DFT results

With DD-r2SCAN, we obtain for Cr replacing Zn (Cr_{Zn}) in zinc blende ZnS (spin-polarized, total moment 3 μB at charge state +1 and 4 μB at charge state 0) an ε(+1/0) − E_v of 1.08 eV and an E_c − ε(+1/0) of 2.86 eV. Experiment gives ZnS (phase not stated) a defect level above the valence band of 1.74 eV (for Cr, donor (0/+), substitutional on cation site) and a defect level above the valence band of 1 eV (for Cr, single donor (0/+)).